First-principles data

compound  space group  case  method  calculated band gap [eV]
SrOCl  C2/m  on the lattice of CaOCl  HSE06+D3  5.16